Calculated properties

perovskite compound SrTiO₃, (110) film clamped to the lattice of BaSnO3, space group Cc by PBEsol (remark: not checked against measurements) => deformation energy vs. the unstressed lattice 304.3 meV per formula unit, average in-plane stress (tensile positive) 11.8 GPa, in-plane biaxial strain (tensile positive) 5.89 %
amorphous-phase InGaZnO₄, O atom (neighbours Zn at 2.02 Å (which has 4 O), In at 2.13 Å (5 O), In at 2.14 Å (6 O), In at 2.27 Å (6 O)), defect-free, quenched sample 2 by r2SCAN (remark: not checked against measurements; a learned potential made the glass) => initial-state O 1s binding energy relative to the average for oxygen in the defect-free film 0.25 eV
SiH₄ on Si₀.₅Ge₀.₅(100) with Si–OH and Ge–H on every dimer, arranged on alternate sides of the row, coverage 0.82 per nm², intact by r2SCAN+rVV10 (remark: one random arrangement of the alloy) => Q_Bader(adsorbate), net 0.01 e, shift in the local vacuum level above the surface upon adsorption 0.05 eV
CuAu-type In₀.₅Ga₀.₅As, hydrogen at an interstitial site, In and Ga in alternate (001) planes (the real alloy is mostly random), charge +1, atom: As with 1 H at 1.54 Å, 1 Ga at 2.48 Å and 2 In at 2.64 Å, 1.5 Å from the defect by PBEsol ΔSCF on r2SCAN geometries (remark: such values missed their lab check; one k-point can split like atoms by about 0.3 eV) => As 3d BE shift vs. pristine crystal 0.68 eV
a-SiO₂ functionalized with OH at 4.1 groups/nm², N atom (in C4H12NSi; bonded to H, C and Si; accepting an H bond from O) of the adsorbed product of the step O-H* + SiH2(NHtBu)2 → O-SiH2(NHtBu)* + tBuNH2, coverage 0.69 per nm² by r2SCAN ΔSCF on r2SCAN+rVV10 geometries (remark: not checked against measurements; one small patch, and a learned potential made the glass; the surface is metastable, as it has a lower form; the product may have lower forms) => core-level N 1s binding-energy shift (relative to N bonded to H, C and Si in gaseous SiH2(NHtBu)2) 0.73 eV, initial-state part of the N 1s shift (relative to N bonded to H, C and Si in gaseous SiH2(NHtBu)2) 1.40 eV, final-state (screening) part of the N 1s shift (relative to N bonded to H, C and Si in gaseous SiH2(NHtBu)2) -0.67 eV
tetragonal SrTiO₃ (I4/mcm, No. 140), oxygen–strontium divacancy, charge 0, on the O site with 2 Ti at 1.96 Å and 4 Sr at 2.67 to 2.85 Å, atom: Sr with 11 O at 2.60 to 2.92 Å, 2.8 Å from the defect by PBEsol ΔSCF on r2SCAN geometries (remark: such values missed their lab check, which had only other elements) => Sr 3d BE shift vs. pristine crystal -0.08 eV
the reaction CH3OH* → CH2OH* + H* on Mo(110) precovered with 10.7 F per nm², 1.12 nm² cell by RPBE//rev-vdW-DF2 (remark: the layer rearranges into a higher form than its reference, and a lower one may exist; the layer has a lower arrangement that the search missed; the barrier may be too high, as the path starts above the reactants' lowest state; counts from the reactant's rearranged layer; the top may be too high, as its layer is in a higher form than the reactant's) => transition-state energy relative to the separately adsorbed products 1.56 eV
amorphous In-Ga-Zn oxide (In:Ga:Zn = 4:2:3), O atom (bonded to 3 In and 1 Zn; 3.15 Å from the defect) at interstitial H (charge -1; as H on metal; nearest metals In at 1.8 Å, In at 2.0 Å, Ga at 2.1 Å, In at 2.6 Å and In at 3.5 Å) by LAK on r2SCAN geometries (remark: such values missed their lab check; a learned potential made the glass; usually not the lowest form at this charge) => ¹⁷O quadrupole coupling C_Q (eQV_zz/h) 2.07 MHz
initially bare (101̄0) surface of wurtzite ZnO, with 3.0 nm⁻² O each replaced by 2 Br, 1.34 nm² cell by r2SCAN+rVV10 (remark: a rebuilt layer, which a real surface needn't reach) => E_vac(modified) − E_vac(unmodified), each relative to the potential deep in the slab 0.61 eV
amorphous multicomponent oxide with In, Ga and Zn cations in a mole ratio of 2:1:1, In atom (bonded to 5 O; 2.03 Å from the defect) at an O vacancy (charge +2; the missing O was bonded to 1 In, 1 Ga and 2 Zn; nearest metals Zn at 1.9 Å, Ga at 2.0 Å, In at 2.0 Å, Zn at 2.7 Å and Zn at 3.7 Å) by HSE06 on r2SCAN geometries (remark: such values missed their lab check, which had only other elements; a learned potential made the glass; includes a lasting rearrangement of the glass) => QCC C_Q for In-115 234 MHz
reaction Mo(N(CH3)2)4* → Mo(N(CH3)2)3* + N(CH3)2* on Si-terminated tetragonal MoSi2(112) precovered with 15.7 Si per nm², 1.65 nm² cell by rev-vdW-DF2 (remark: this method missed its lab check on clean surfaces' barriers; the barrier may be too high, as the path starts above the reactants' lowest state; the search may have missed a lower arrangement of the layer; the layer is metastable; the clean surface's value is doubtful; the clean surface's cell may differ in width; it binds differently on the clean surface) => change in apparent activation energy relative to the clean surface, both measured from the gas phase -0.94 eV
beta-SiC, zinc substitutional on silicon, charge -2 by r2SCAN => distance between Zn and its 4 nearest C neighbours 2.03 Å, force constant k of the Zn–C stretch (4 nearest C atoms) 6.2 eV/Å²
fifth intermediate in the aqueous cleavage of the Si-O bond of Si(OSi(OH)3)F2-OSi(OH)3 (a cluster model of SiO2) by F⁻, 3 further explicit waters, etchant at 1 mol/L, associative path; at this point: adduct by B3LYP-D4/C-PCM => internuclear distance of the scissile Si–O bond to the leaving group 2.109 Å
the gas-phase reaction SiH3(NsBu2) + H2O → SiH3(OH) + HNsBu2 by r2SCAN-D4//PBE0-D3(BJ) (remark: not checked against measurements; the barrier from the reactants' complex may be much higher) => enthalpy of activation at 298 K (one step, relative to separated reactants) 56.2 kJ/mol
orthorhombic ordered Hf₀.₅Zr₀.₅O₂ (Cmmm, No. 65), nitrogen at an interstitial site by DD-RSH-CAM => shortest N–O separation, defect charge +3 1.23 Å, shortest N–O separation, defect charge +2 1.34 Å, shortest N–O separation, defect charge +1 1.24 Å, shortest N–O separation, defect charge 0 1.34 Å, shortest N–O separation, defect charge -1 1.47 Å, shortest N–Hf separation, defect charge -3 2.13 Å
a shorted capacitor of wurtzite AlN (0001) between C-ended TiC(111) electrodes, 8 cation planes thick, rock-salt TiC strained to fit the film, abrupt single-domain model by RPBE on r2SCAN+rVV10 geometries (remark: the same calculation in r2SCAN+rVV10 missed its lab check; includes any change in the interface's bonding) => Φn(P away from electrode) − Φn(P toward electrode) -2.48 eV
Co(0001) slab with an Al(CH₃) adsorbate layer, 0.85 nm² cell by optB88-vdW//rev-vdW-DF2 (remark: not checked against measurements; at best metastable in rev-vdW-DF2; a forced packing, past saturation) => adsorbate formation energy averaged over the layer, 11.8 nm⁻², with chemical potentials set by Al(s), CH₄(g) and H₂(g) 0.03 eV
bare α-Al2O3(0001), C atom (bonded to H, 2 C and Pt, and to Al of the surface) of intact adsorbed Pt(MeCp)Me3, coverage 0.73 per nm² by r2SCAN ΔSCF on r2SCAN+rVV10 geometries (remark: not checked against measurements) => core-level C 1s binding-energy shift (relative to C bonded to H, 2 C and Pt in gaseous Pt(MeCp)Me3, 1.43, 1.43 and 2.33 Å from its heavy neighbours) 0.14 eV, initial-state part of the C 1s shift (relative to C bonded to H, 2 C and Pt in gaseous Pt(MeCp)Me3, 1.43, 1.43 and 2.33 Å from its heavy neighbours) 0.90 eV, final-state (screening) part of the C 1s shift (relative to C bonded to H, 2 C and Pt in gaseous Pt(MeCp)Me3, 1.43, 1.43 and 2.33 Å from its heavy neighbours) -0.76 eV
amorphous In-Ga-Zn oxide (In:Ga:Zn = 1:3:6), H on metal at an O vacancy holding one H (charge -1; with two electrons trapped on metals) by HSE06 on r2SCAN geometries (remark: such values missed their lab check, which had only other elements; a learned potential made the glass; some sites may ionize in a larger cell; some sites aren't minima in HSE06; some sites include a lasting rearrangement of the glass; most sites are probably less stable than at charge +1) => mean magnitude of the ²H quadrupolar coupling constant C_Q over 12 sites 0.068 MHz, ²H nuclear quadrupole coupling constant C_Q (absolute value, minimum over 12 sites) 0.030 MHz, ²H C_Q magnitude (max. of 12 sites) 0.098 MHz, 1σ scatter of absolute ²H C_Q values over 12 sites 0.019 MHz, size of the quadrupole coupling C_Q of ²H (mean over the 4 sites where it's bonded to 1 Ga and 1 Zn) 0.078 MHz, size of the quadrupole coupling C_Q of ²H (mean over the 3 sites where it's bonded to 1 In and 1 Zn) 0.067 MHz
gaseous CrO3, name: chromium trioxide by B2GP-PLYP-D3(BJ)//ωB97X-D3(BJ) (remark: this method's mean absolute error is over its lab check's limit; the double hybrid and the other functionals disagree; spin-contaminated; an electronic state is unsure) => first adiabatic ionization energy 14.86 eV
amorphous multicomponent oxide with In, Ga and Zn cations in a mole ratio of 1:1:4, O atom (bonded to 1 Ga and 2 Zn; 3.63 Å from the defect) at an O vacancy (charge +2; the missing O was bonded to 1 In and 3 Zn; nearest metals In at 2.0 Å, Zn at 2.4 Å, Zn at 2.4 Å, Zn at 2.5 Å and Zn at 3.1 Å) by HSE06 on r2SCAN geometries (remark: such values missed their lab check; a learned potential made the glass) => ¹⁷O quadrupole coupling C_Q (eQV_zz/h) 4.94 MHz
fluorinated monoclinic HfO2(001), with 7.6 bridging F per nm², recoil ejection of O from the surface, kick along the outward normal to the O atom, which has 3 O-Hf bonds to the surface and lies 1.71 Å below the highest atom, 1.06 nm² cell at 0 K, one trajectory after a recoil of 12.16 eV by r2SCAN molecular dynamics => potential energy change at 4.51 fs 0.90 eV, potential energy change at 9.29 fs 2.59 eV, potential energy change at 13.69 fs 4.47 eV, potential energy change at 19.94 fs 6.73 eV, potential energy change at 27.4 fs 7.99 eV, potential energy change at 34.73 fs 8.94 eV
T-phase (P42/nmc) HfO₂ (101) film with 6 layers of metal ions and vacuum on both sides, indexed on a 3.6 × 3.6 × 5.2 Å cell, bare, doped with 1 Ta for Hf and 1 N for O per 45 Å² cell, dopants in the outermost cation layer by one-shot HSE06 on r2SCAN+rVV10 orbitals and geometries (remark: the same calculation in r2SCAN+rVV10 missed its lab check; the doped film is only metastable; the doped film is only metastable with the dopants in the middle) => segregation energy from the film's middle (negative if favorable) -0.494 eV per Ta
gaseous Zr(NCO)(OMe)3, name: (isocyanato)trimethoxozirconium by ωB97M-V//ωB97X-D3(BJ) (remark: not checked against measurements) => IE_v 10.09 eV, first adiabatic ionization energy 9.44 eV, adiabatic electron affinity EA_ad 0.04 eV, vertical detachment energy of the anion 1.43 eV
amorphous Si₃N₄ with 4.3 NH₂ and 4.3 NH per 100 Å² of surface, reaction Ru(tmm)(CO)3 → Ru(tmm)(CO)2* + CO (Ru(tmm)(CO)3 = tricarbonyl(trimethylenemethane)ruthenium) at a full inhibitor layer of 1,2,4-triazole (bound by triazole + NH2* → C2H2N3* + NH3; 3.4 per nm²), less one molecule per cell,, 1.16 nm² cell, gas at 10 Pa by transition-state theory on rev-vdW-DF2//r2SCAN+rVV10 (remark: not checked against measurements; its edge-sharing tetrahedra may be unusually reactive; one patch of a glass that a learned potential made; the slab has a lower form; with estimated vibrations) => base-10 logarithm of the unimolecular rate constant from the adsorbed state in s⁻¹ at 250 °C -5.9
gaseous Cu(O2CH), name: (formato)copper by ωB97M-V//ωB97X-D3(BJ) => O 2p contribution to the hole orbital after ionisation without geometry relaxation 51 %, Cu 3d contribution to the hole orbital after ionisation without geometry relaxation 46 %, √⟨r²⟩ of the orbital emptied upon vertical ionization 1.5 Å
Hacac(ads) on Ir(211), Hacac: acetylacetone (enol) by r2SCAN+rVV10//rev-vdW-DF2 (remark: the same calculation in rev-vdW-DF2 missed its lab check on binding energies) => harmonic ΔG_ads at 200 °C, 10 Pa -1.29 eV, harmonic ΔG_ads at 300 °C, 10 Pa -0.99 eV, harmonic ΔG_ads at 400 °C, 10 Pa -0.69 eV
Rh(CH3C(O)CC(CH3)O)(acac) adsorbed on Al/Rh-terminated RhAl(110), acac: acetylacetonate by optB88-vdW//rev-vdW-DF2 (remark: the same calculation in rev-vdW-DF2 missed its lab check) => energy of formation from Rh(s), CH₄(g), H₂O(g) and H₂(g) 8.86 eV
bare TiN(100) surface, ordered monolayer of the phosphonic acid C8H19O3P (R-PO(OH)2 → RPO3* + H2, R = octyl) by rev-vdW-DF2 (remark: this kind of calculation missed its lab check) => SAM packing density with the lowest energy per adsorbate (3.2 vs 3.74 vs 4.48) 3.20 molecules/nm²
hexagonal La₂O₃ (P3̄m1, No. 164), oxygen divacancy, charge -2, spin 1, on the O site with 6 La at a mean 2.73 Å and the O site with 4 La at a mean 2.39 Å, about Cs symmetry, nucleus: La with 6 O at 2.34 to 2.73 Å, 6.73 Å from the atom with the most spin, mean of 2 alike by DD-PBE0 on HSE06 geometries => Voronoi atomic spin population ρ 0.010 electrons
hafnon (HfSiO₄), lanthanum substitutional on silicon by r2SCAN => lanthanum Bader net charge at a total defect charge of +3 2.09 e, lanthanum Bader net charge at a total defect charge of +1 2.09 e, lanthanum Bader net charge at a total defect charge of -1 2.06 e
NiSi₂(110)/w-AlN(0001)/NiSi₂(110) heterostructure under short-circuit boundary conditions, 8 cation planes thick, fluorite-type NiSi2 strained to fit the film, abrupt single-domain model by PBEsol with a finer k-mesh on r2SCAN+rVV10 geometries (remark: the same calculation in HSE06 missed its lab check; an electrode reconstructed) => electron barrier height for polarization directed away from the interface 1.44 eV, Schottky barrier for electrons ΦBn (P toward the contact) 2.05 eV, φBp at the interface where P points from the electrode into the film 2.79 eV, p-type SBH (polarization into the interface) 2.18 eV